r2SCAN with spin–orbit coupling gives holes in GaGeO3 (P-31m) a S (600 K, doping 1e+18 cm⁻³) of 696 μV/K, a S (600 K, doping 1e+19 cm⁻³) of 499 μV/K, a S (600 K, doping 1e+20 cm⁻³) of 306 μV/K and a S (600 K, doping 1e+21 cm⁻³) of 143 μV/K.
HSE06 with spin–orbit coupling gives electron transport in YBiB₂O₆ (R3̄) a S (600 K, doping 1e+18 cm⁻³) of -748 μV/K, a S (600 K, doping 1e+19 cm⁻³) of -549 μV/K, a S (600 K, doping 1e+20 cm⁻³) of -352 μV/K and a S (600 K, doping 1e+21 cm⁻³) of -162 μV/K.
HSE06 with spin–orbit coupling gives electron transport in Sc₂Sr₂BaO₆ (I4/mmm) a S (600 K, doping 1e+18 cm⁻³) of -600 μV/K, a S (600 K, doping 1e+19 cm⁻³) of -402 μV/K, a S (600 K, doping 1e+20 cm⁻³) of -204 μV/K and a S (600 K, doping 1e+21 cm⁻³) of -40 μV/K.
HSE06 with spin–orbit coupling predicts that holes in MoO3 (R3c) has a S (600 K, doping 1e+18 cm⁻³) of 849 μV/K, a S (600 K, doping 1e+19 cm⁻³) of 650 μV/K, a S (600 K, doping 1e+20 cm⁻³) of 452 μV/K and a S (600 K, doping 1e+21 cm⁻³) of 257 μV/K.
HSE06 with spin–orbit coupling gives electrons in GaAl(BO3)2 (R-3) a S (600 K, doping 1e+18 cm⁻³) of -612 μV/K, a S (600 K, doping 1e+19 cm⁻³) of -414 μV/K, a S (600 K, doping 1e+20 cm⁻³) of -221 μV/K and a S (600 K, doping 1e+21 cm⁻³) of -66 μV/K.
r2SCAN with spin–orbit coupling predicts that electron transport in Sn₆SiO₈ (P6₃mc) has a S (600 K, doping 1e+18 cm⁻³) of -600 μV/K, a S (600 K, doping 1e+19 cm⁻³) of -403 μV/K, a S (600 K, doping 1e+20 cm⁻³) of -214 μV/K and a S (600 K, doping 1e+21 cm⁻³) of -50 μV/K.
r2SCAN with spin–orbit coupling predicts that holes in CdO (P63mc) (remark: The undoped crystal's own electrons and holes change the coefficient by 10 μV/K or more up to 10¹⁹ per cm³ at 300 K, up to 10²⁰ at 600 K and up to 10²⁰ at 900 K, and the second set's often at heavier doping and lower temperature too. Those values, of which some even have their sign reversed, hang on the gap, and on giving electrons and holes the same relaxation time. r2SCAN usually makes a gap too narrow. HSE06 gives these bands a gap of 1.03 eV) has a S (600 K, doping 1e+18 cm⁻³) of -102 μV/K, a S (600 K, doping 1e+19 cm⁻³) of -55 μV/K, a S (600 K, doping 1e+20 cm⁻³) of 269 μV/K and a S (600 K, doping 1e+21 cm⁻³) of 167 μV/K.
r2SCAN with spin–orbit coupling predicts that electron transport in SnHg₂SiP₄ (I4̄) (remark: The undoped crystal's own electrons and holes change the coefficient by 10 μV/K or more up to 10¹⁸ per cm³ at 900 K, and the second set's often at heavier doping and lower temperature too. Those values hang on the gap, and on giving electrons and holes the same relaxation time. r2SCAN usually makes a gap too narrow. HSE06 gives these bands a gap of 1.17 eV) has a S (600 K, doping 1e+18 cm⁻³) of -269 μV/K, a S (600 K, doping 1e+19 cm⁻³) of -123 μV/K and a S (600 K, doping 1e+20 cm⁻³) of -98 μV/K.